Simulation summary

LAK on r²SCAN geometries predicts that a Ga atom (neighbours O at 1.86, 1.89, 1.92 and 2.04 Å; H at 1.82 Å; nearest metal Ga at 3.05 Å; 1.82 Å from the defect) at an O vacancy holding one H (charge -1; as H on metal; the missing O was bonded to 3 Ga; nearest metals Ga at 1.9 Å, Ga at 2.1 Å, Ga at 2.2 Å, Ga at 3.2 Å and Ga at 3.3 Å) in In-Ga-O in the amorphous phase (In:Ga at. ratio 1:5) (remark: such values missed their lab check; a learned potential made the glass; metals trap two of the electrons, and in HSE06 such forms are almost never as stable as charge +1) has a quadrupole coupling C_Q of ⁷¹Ga of -17.2 MHz and a field-gradient asymmetry η of 0.74. HSE06 on r²SCAN geometries predicts that a Ga atom (bonded to 4 O; 2.75 Å from the defect) (the lower in coupling of 2 such) at interstitial H (charge -1; as a hydroxyl; nearest metals Zn at 2.2 Å, Ga at 2.6 Å, Ga at 2.7 Å, Ga at 2.8 Å and Ga at 2.9 Å) in Ga-Zn-O in the amorphous phase (Ga:Zn at. ratio 5:1) (remark: such values missed their lab check; a learned potential made the glass; metals trap two of the electrons; includes a lasting rearrangement of the glass) has a quadrupole coupling C_Q of ⁷¹Ga of -18.4 MHz.